| compound | symmetry | method | E_above_hull [meV per atom] | density ρ [g/cm^3] |
|---|---|---|---|---|
| MgTiW(PO<sub>4</sub>)<sub>3</sub> | No. 9 | r2SCAN+U | 35 | 3.98 |